formula & case & theory & remark & s-projected atomic spin population (PAW sphere) [electrons] & np↑ − np↓ within the atomic PAW sphere [electrons] & d-orbital spin population in the atom's PAW sphere [electrons] \\
\hline
reduced-density amorphous InGaZnO4 (ρ = 5.24 g cm⁻³) & In atom (neighbours O at 2.07, 2.07, 2.11, 2.12 and 2.32 Å; nearest metal Zn at 2.96 Å; 5.73 Å from the defect) at an O vacancy holding one H (charge 0; as H on metal; the missing O was bonded to 2 In and 2 Zn; nearest metals In at 2.1 Å, Zn at 2.4 Å, In at 2.4 Å, Zn at 2.6 Å and Ga at 4.1 Å) & HSE06 on r²SCAN geometries & a learned potential made the glass; this form is never the stable one in HSE06 & 0.003 & 0.001 & 0.001 \\